Simulation summary

PtS₂Zn [P4₂/mmc] by HSEsol => volume 18.8 Å³ per atom
Ni4TeO8 [C2/m] by r²SCAN => volume 10.8 Å³ per atom
NbI3 [C2/m] by r²SCAN+rVV10 => volume 36.7 Å³ per atom
Mg₄Ni₂O₈Si [I4/mmm] by HSE => volume 9.5 Å³ per atom